DFT results

A Pb atom occupying a Sc lattice site (Pb_Sc) in zincblende ScN (1 out of 16) was studied in GGA-PBEsol, where its total spin magnetic moment of the cell equals 1 μ_B and its maximum atom-resolved spin moment equals 0.134 μ_B. Within r2SCAN+rVV10, a neutral missing Cd atom (V_Cd) (site 4 of 6) in monoclinic Cd6SSe5 in #8 (24-site supercell) (remark: doubtful: the moment doesn't fit the electron count, so bands are partly filled on this k-mesh) is found to have a total spin magnetic moment of the cell of 1.462 μ_B and a maximum atom-resolved spin moment of 0.238 μ_B. Within PW91, Ag substituting for Cd in rock-salt CdS in Fm-3m (1 in 16) (remark: doubtful) is found to have a total spin magnetic moment of the cell of 0.404 μ_B and a maximum atom-resolved spin moment of 0.059 μ_B. An I atom occupying a S lattice site (I_S) (site 1 of 5) in rhombohedral Mg4CdS5 in #160 (I doping level: 6.67%) was studied in B3LYP (remark: doubtful), where its total spin magnetic moment of the cell equals 0.494 μ_B and its maximum atom-resolved spin moment equals 0.017 μ_B. Within PBE+D3(BJ), an As atom occupying a S lattice site (As_S) (site 1 of 3) in hexagonal WMoS3Te in #187 (1 out of 18) (remark: doubtful) is found to have a total spin magnetic moment of the cell of 0.248 μ_B and a maximum atom-resolved spin moment of 0.031 μ_B. A P atom occupying an O lattice site (P_O) (next to 1 Al and 2 Ga) in monoclinic GaAlO3 in #9 (1 out of 24) was studied in PBE+D3(BJ), where its total spin magnetic moment of the cell equals 1 μ_B and its maximum atom-resolved spin moment equals 0.361 μ_B. Within GGA-PBEsol, a neutral missing Sc atom (V_Sc) (site 2 of 3) in monoclinic Sc5Al3N8 in #12 (32-site supercell) (remark: doubtful) is found to have a total spin magnetic moment of the cell of 0.321 μ_B and a maximum atom-resolved spin moment of 0.079 μ_B. Within r²SCAN, a neutral missing Lu atom (V_Lu) in rhombohedral RbLuO2 in #166 (28-site supercell) is found to have a total spin magnetic moment of the cell of 3 μ_B and a maximum atom-resolved spin moment of 0.318 μ_B. Within GGA-PBEsol, a vanadium atom occupying a Cr lattice site in a sheet of CrMn2O6 (1 out of 4) is found to have a total spin magnetic moment of the cell of 31 μ_B and a maximum atom-resolved spin moment of 2.855 μ_B. Within GGA-PBE, a neutral interstitial H atom (H_i) in tetragonal CaCuF4 in #140 (24-site supercell) is found to have a total spin magnetic moment of the cell of 3 μ_B and a maximum atom-resolved spin moment of 0.657 μ_B. A neutral missing B atom (V_B) (site 4 of 5) in monoclinic Al3B5N8 in #8 (32-site supercell) was studied in GGA-PBE (remark: doubtful: the moment doesn't fit the electron count, so bands are partly filled on this k-mesh), where its total spin magnetic moment of the cell equals 1.187 μ_B and its maximum atom-resolved spin moment equals 0.486 μ_B. Within GGA-PBEsol, an Y atom occupying a Hf lattice site (Y_Hf) in cubic HfNF in #216 (1 out of 16) is found to have a total spin magnetic moment of the cell of 1 μ_B and a maximum atom-resolved spin moment of 0.090 μ_B. A Bi atom occupying a Zr lattice site (Bi_Zr) in tetragonal HfZrO4 in #115 (1 out of 4) was studied in rev-vdW-DF2, where its total spin magnetic moment of the cell equals 1 μ_B and its maximum atom-resolved spin moment equals 0.145 μ_B. Within HSEsol, a neutral interstitial H atom (H_i) in 2H-MoSe2 in #194 (24-site supercell) (remark: doubtful) is found to have a total spin magnetic moment of the cell of 0.500 μ_B and a maximum atom-resolved spin moment of 0.158 μ_B. A neutral In vacancy in YInO3 in R32 (30-atom cell) was studied in r²SCAN, where its total spin magnetic moment of the cell equals 3 μ_B and its maximum atom-resolved spin moment equals 0.477 μ_B. Within r²SCAN, Cu substituting for Mg (site 2 of 2) in MgZn3O4 in Cm (1 in 4) is found to have a total spin magnetic moment of the cell of 1 μ_B and a maximum atom-resolved spin moment of 0.663 μ_B. Within revPBE+D3, a neutral missing In atom (V_In) in hexagonal InGa2N3 in #186 (36-site supercell) is found to have a total spin magnetic moment of the cell of 2.999 μ_B and a maximum atom-resolved spin moment of 0.637 μ_B. Within vdW-DF-cx, a neutral missing Bi atom (V_Bi) (site 2 of 3) in triclinic Bi3SbSTe5 in #1 (30-site supercell) (remark: doubtful: the moment doesn't fit the electron count, so bands are partly filled on this k-mesh) is found to have a total spin magnetic moment of the cell of 0.634 μ_B and a maximum atom-resolved spin moment of 0.171 μ_B. Within GGA-PBE, a Zn atom occupying an In lattice site (Zn_In) in rhombohedral InGa2AlO6 in #146 (1 out of 4) (remark: doubtful) is found to have a total spin magnetic moment of the cell of 1 μ_B. Within DFT-LDA, Te substituting for I in SbSeI in Pnma (1 in 8) (remark: doubtful) is found to have a total spin magnetic moment of the cell of 0.470 μ_B and a maximum atom-resolved spin moment of 0.108 μ_B. Neutral Si on the Ru site (Si_Ru) in FeSi-type RuSi in #198 (32-site supercell) was studied in r²SCAN (remark: doubtful), where its total spin magnetic moment of the cell equals 0.012 μ_B. Within PW91, neutral Na on the Lu site (Na_Lu) in cubic Na3CaLuSe4 in #215 (36-site supercell) is found to have a total spin magnetic moment of the cell of 2.001 μ_B and a maximum atom-resolved spin moment of 0.186 μ_B. A neutral O vacancy (site 6 of 8) in HfTi2VO8 in Pm (24-atom cell) was studied in GGA-PBEsol, where its total spin magnetic moment of the cell equals 2 μ_B and its maximum atom-resolved spin moment equals 0.682 μ_B. Within DFT-LDA, a N atom occupying an O lattice site (N_O) (next to 2 Ge and 1 Si) in orthorhombic GeSiO4 in #65 (1 out of 16) is found to have a total spin magnetic moment of the cell of 1 μ_B and a maximum atom-resolved spin moment of 0.721 μ_B. Within r²SCAN, an Ag atom occupying a Zn lattice site (Ag_Zn) (3-fold site) in rhombohedral Zn2SnSiO6 in #146 (1 out of 8) is found to have a total spin magnetic moment of the cell of 1 μ_B and a maximum atom-resolved spin moment of 0.410 μ_B. A Ni atom occupying a Co lattice site (Ni_Co) in rhombohedral perovskite LaCoO3 (1 out of 8) was studied in HSEsol, where its total spin magnetic moment of the cell equals 3 μ_B and its maximum atom-resolved spin moment equals 1.659 μ_B. An In atom occupying a Cd lattice site (In_Cd) in a sheet of CdBr2 (1 out of 12) was studied in GGA-PBE, where its total spin magnetic moment of the cell equals 1 μ_B and its maximum atom-resolved spin moment equals 0.313 μ_B. A Se atom occupying a Br lattice site (Se_Br) in tetragonal RbBr in #123 (25% Se doping, +1% biaxial strain in the (001) plane) was studied in WC, where its total spin magnetic moment of the cell equals 1 μ_B and its maximum atom-resolved spin moment equals 0.812 μ_B. A N atom occupying a C lattice site (N_C) (site 3 of 6) in trigonal TiSiC2 in #156 (N doping level: 16.7%) was studied in DFT-LDA (remark: doubtful), where its total spin magnetic moment of the cell equals 0.000 μ_B and its maximum atom-resolved spin moment equals 0.000 μ_B. Within DFT-LDA, Sb substituting for S (next to 3 In) in rhombohedral ZnIn2S4 in R3m (25% Sb) (remark: doubtful) is found to have a total spin magnetic moment of the cell of 0.184 μ_B and a maximum atom-resolved spin moment of 0.071 μ_B. Within SCAN, a neutral missing Se atom (V_Se) (site 1 of 3) in a sheet of HfSSe (27-site supercell) (remark: doubtful: the moment doesn't fit the electron count, so bands are partly filled on this k-mesh) is found to have a total spin magnetic moment of the cell of 0.504 μ_B and a maximum atom-resolved spin moment of 0.043 μ_B. Within PBE+D4, a neutral native Ga interstitial (Ga_i) in monoclinic Ga4SeS3 in #6 (32-site supercell) is found to have a total spin magnetic moment of the cell of 0.964 μ_B and a maximum atom-resolved spin moment of 0.300 μ_B.